DFT results

V2Mo2C3 (space group C2/m), dilute Rh solute | DFT-r2SCAN | solution energy of Rh on the Mo site 1.11 eV | heat of solution of rhodium on the molybdenum sublattice at the solubility limit 1.46 eV | misfit volume of substitutional rhodium on the molybdenum sublattice -0.1 Å^3